Calculated properties

[r²SCAN+rVV10 with HSE06 band edges] rock-salt CaSe (Fm-3m), missing Ca atom: emission width at 300 K (electron capture at charge -1) = 0.37 eV
[r²SCAN+rVV10 with HSE06 band edges] monoclinic Sr4BiI5 (C2/m), Bi-on-I antisite, crystallographic site 2c, frac. coords. [0, 0, 0.5]: emission width at 300 K (electron capture at charge 0) = 0.35 eV
[r²SCAN+rVV10 with HSE06 band edges] triclinic K2GeSe3 (P-1), N substitutional on Se, Wyckoff site 2i, x = 0.28, y = 0.96, z = 0.47: emission width at 300 K (electron capture at charge 0) = 0.46 eV
[r²SCAN+rVV10 with HSE06 band edges] monoclinic Ba3In2P4 (C2/c), In-on-P antisite, 8f (0.12, 0.33, 0.03) (remark: further charges may be stable): emission width at 300 K (electron capture at charge 0) = 0.29 eV
[r²SCAN with HSE06 band edges] orthorhombic Ca4(CN2)N2 (Pnma), missing N atom, crystallographic site 4c, frac. coords. [0.5, 0.25, 0.62] (remark: further charges may be stable): emission width at 300 K (electron capture at charge +2) = 0.42 eV
[r²SCAN with HSE06 band edges] tetragonal CdZnS2 (P-4m2), S-on-Zn antisite: emission width at 300 K (hole capture at charge -1) = 0.56 eV
[r²SCAN with HSE06 band edges] monoclinic Li4Ca2MgSi2N6 (C2/m), Eu substitutional on Ca: emission width at 300 K (electron capture at charge +1) = 0.52 eV
[r²SCAN with HSE06 band edges] tetragonal KNaSmTaO5 (P4/nmm), missing K atom (remark: further charges may be stable): emission width at 300 K (electron capture at charge 0) = 0.84 eV
[r²SCAN+rVV10 with HSE06 band edges] monoclinic Rb2SrThS4 (P2/m), missing Sr atom (remark: further charges may be stable): emission width at 300 K (electron capture at charge -1) = 0.46 eV
[r²SCAN with HSE06 band edges] orthorhombic BaCaO2 (Pnma), K substitutional on Ba (remark: further charges may be stable): emission width at 300 K (electron capture at charge 0) = 0.52 eV
[r²SCAN with HSE06 band edges] monoclinic MgZn2(AsO4)2 (P21/c), missing As atom: emission width at 300 K (hole capture at charge -1) = 0.63 eV
[r²SCAN with HSE06 band edges] orthorhombic CaSnO3, vanadium substitutional on Sn: emission width at 300 K (hole capture at charge 0) = 0.63 eV
[r²SCAN with HSE06 band edges] zinc-blende GaAs (F-43m), interstitial Ti (remark: further charges may be stable): emission width at 300 K (electron capture at charge +2) = 0.18 eV
[HSE06] sinoite (Si2ON2), Co substitutional on Si: emission width at 300 K (hole capture at charge -2) = 0.70 eV
[r²SCAN with HSE06 band edges] orthorhombic Li6NBr3 (Ibca), Br-on-N antisite, on the 8a site, fractional coordinates 0, 0, 0 (remark: further charges may be stable): emission width at 300 K (hole capture at charge +1) = 0.71 eV
[r²SCAN with HSE06 band edges] orthorhombic Sr2BN2F (Pnma), Li substitutional on Sr, crystallographic site 4c, frac. coords. [0.18, 0.25, 0.52] (remark: further charges may be stable): emission width at 300 K (electron capture at charge 0) = 0.50 eV
[r²SCAN with HSE06 band edges] orthorhombic Mo2O4(P2O7) (Pnma), Cl substitutional on O, crystallographic site 4c, frac. coords. [0.05, 0.25, 0.08]: emission width at 300 K (hole capture at charge 0) = 0.67 eV
[r²SCAN with HSE06 band edges] M'-YTaO4 (P2/c), Ti substitutional on Ta (remark: further charges may be stable): emission width at 300 K (electron capture at charge 0) = 0.65 eV
[r²SCAN with HSE06 band edges] chalcopyrite CuAlS2 (I-42d), interstitial Cu (remark: further charges may be stable): emission width at 300 K (hole capture at charge -1) = 0.41 eV
[r²SCAN+rVV10 with HSE06 band edges] monoclinic Sb4(P2Se6)3 (P21/c), missing Se atom, 4e site (0.13, 0.15, 0.06): emission width at 300 K (electron capture at charge +2) = 0.54 eV
[r²SCAN with HSE06 band edges] ν-SmBO3, Eu substitutional on Sm, Wyckoff site 2i, x = 0.44, y = 0.22, z = 0.81: emission width at 300 K (hole capture at charge -1) = 0.62 eV
[r²SCAN with HSE06 band edges] 6H-perovskite Ba3MgSb2O9, N substitutional on O, 6h site at (0.52, 0.04, 0.25): emission width at 300 K (electron capture at charge 0) = 0.68 eV
[r²SCAN+rVV10 with HSE06 band edges] β-V2O5 (P21/m), Fe on V's site, site 2e at 0.2 0.25 0.4 (remark: further charges may be stable): emission width at 300 K (hole capture at charge -1) = 0.60 eV
[r²SCAN with HSE06 band edges] orthorhombic SrY2O4 (Cmcm), Zr substitutional on Y (remark: further charges may be stable): emission width at 300 K (hole capture at charge 0) = 0.61 eV